HISS run on missing O atom with N added, near the boundary of amorphous HfO2 on amorphous SiO2, in the amorphous HfO2, 2.7 Å away from interface 1 (remark: one site in one model; includes a wider rearrangement of the stack; a lower structure may be missing; the passivant doesn't stay bonded at the defect; not checked against measurements) finished: energy gain on capture of a free N atom (positive if bound), Fermi level at the a-HfO2 valence band maximum = 6.63 eV